First-principles data

AlPtSr [P-62m] was studied in vdW-DF-cx, where its formation energy equals -0.77 eV per atom.

T2-Al2MgC2 [P-3m1] was studied in sX-LDA, where its calculated band gap equals 2.15 eV.

Within M05-2X, AuLaSe2 [C2/m] (-3% biaxial strain in (001), no Poisson relaxation) is found to have a calculated smallest direct gap of 4.419 eV.

Al3Ga4As3Sb4 [R3m] was studied in HSEsol (remark: doubtful: the gap is so narrow that the bands may be inverted), where its mean electron effective mass equals 0.06 electron masses.

NbW2VSi4 [Pmm2] was studied in r²SCAN, where its formation energy equals -0.13 eV per atom.

PtTiGe [P6_3/mmc] was studied in GGA-PBEsol, where its lowest optical phonon at the zone centre (negative if imaginary) equals -43.82 cm⁻¹.

NiV2 [Fmmm] ((010) biaxial strain, ε = -1%) was studied in MEAM (force field) (remark: doubtful: it relaxed to a cell whose proportions differ from the given one's by over 8%), where its lowest optical phonon at the zone centre (negative if imaginary) equals 116.0 cm⁻¹.

PdKCsC2 [P3m1] was studied in MACE-MPA-0 (machine-learned potential), where its shear modulus (Hill average) equals 12.40 GPa, its Young's modulus (Hill average) equals 32.90 GPa, its elastic constant C11 equals 28.73 GPa, its elastic constant C12 equals 16.91 GPa, its elastic constant C13 equals 10.22 GPa and its elastic constant C33 equals 239.2 GPa.

Within BEEF-vdW, Ag5Y [P4/mmm] (on the lattice of Mg5Y) is found to have a density of states within about 0.2 eV of the Fermi level of 0.546 states/eV per atom.

Within HSE, HfScMg [I4mm] is found to have a calculated band gap of 0.00 eV.

Within evGW0@PBEsol, perovskite ZnKF3 ((001) biaxial strain, ε = +1.5%) is found to have a calculated band gap of 8.30 eV.

Within rVV10, Hf3S3Se2Te [P3m1] is found to have a volume of 25.1 Å³ per atom.